DFT results

crystal	case	functional	remark	mean tilt of the tails from the surface normal [degrees]
clean (001) surface of monoclinic WO3	ordered monolayer of the thiol C6HF5S (R-SH → RS* + H*, R = pentafluorophenyl, H* on a surface anion), packing density 3.69 molecules/nm², 2 per supercell	rev-vdW-DF2	this kind of calculation missed its lab check; such tilts were far too large; protons moved, so the layer isn't quite the equation's product	34.5